Compound	Space group	Functional	Result
sodium manganese chloride Na₂Mn₂Cl₇	C2/m, monoclinic	r2SCAN+U+rVV10	electron mass (at 5° from [10−1]) 2.8 m_e; electron mass (along b) 5.3 m_e; electron mass (at 5° from [101]) 14 m_e
calcium actinium ruthenium oxide Ca₂AcRuO₆	Pc, monoclinic	r2SCAN	electron mass (along b) 9.6 m_e; electron mass (at 5° from a) 11 m_e; electron mass (at 5° from the normal to the ab plane) 20 m_e
trirutile nickel antimonate	-	r2SCAN+U	electron mass (in the ab plane) 0.30 m_e; electron mass (along c) 0.26 m_e
VBr₄ (vanadium tetrabromide)	P4̄2m, tetragonal	r2SCAN+U+rVV10	electron mass (in the ab plane) 4.5 m_e; electron mass (along c) 6.9 m_e
Nd3IrO7	Pm	r2SCAN	electron mass (at 3° from a) 5.9 m_e; electron mass (along b) 49 m_e
Cl₂AsF₆	C2/m, monoclinic	r2SCAN+rVV10	electron mass (along a) 6.7 m_e; electron mass (along b) 8.9 m_e
strontium titanium vanadium oxide SrTiV₂O₈	P3̄m1, trigonal	r2SCAN	electron mass (in the ab plane) 1.1 m_e; electron mass (along c) 3.3 m_e
C₆H₇NO₂S (benzenesulfonamide)	Pc, monoclinic	r2SCAN+rVV10	electron mass (at 19° from c) 2.9 m_e; electron mass (along b) 4.1 m_e; electron mass (at 19° from the normal to the bc plane) 4.4 m_e
AgRhBr4	C2/m	r2SCAN+rVV10	electron mass (along b) 0.57 m_e; electron mass (along a) 2.7 m_e; electron mass (normal to the ab plane) 20 m_e
potassium sodium aluminum bromide KNaAl₂Br₈	R3̄, rhombohedral	r2SCAN+rVV10	electron mass (in the ab plane) 0.35 m_e; electron mass (along c) 0.40 m_e
C₉H₁₆N₃O₅P	P1̄, triclinic	r2SCAN+rVV10	electron mass (along a) 8.7 m_e; electron mass (at 2° from the normal to the ab plane) 34 m_e
AlFrP₂S₇	C2, monoclinic	r2SCAN+rVV10	electron mass (at 15° from the normal to the bc plane) 0.73 m_e; electron mass (at 15° from c) 2.7 m_e; electron mass (along b) 3.0 m_e
tantalum iridium sulfide TaIrS₄	Pmn2₁, orthorhombic	r2SCAN+rVV10	electron mass (along a) 0.40 m_e; electron mass (along b) 7.4 m_e; electron mass (along c) 15 m_e
RbZnBr3	Cmc21	r2SCAN+rVV10	electron mass (along a) 0.29 m_e; electron mass (along b) 0.37 m_e; electron mass (along c) 0.43 m_e
calcium bismuth oxide Ca₂Bi₁₀O₁₇	Cm, monoclinic	r2SCAN+rVV10	electron mass (along b) 1.2 m_e; electron mass (at 19° from a) 1.5 m_e; electron mass (at 19° from the normal to the ab plane) 2.2 m_e
Ba2V3O8(OH)	P21/m	r2SCAN+U	electron mass (along b) 5.2 m_e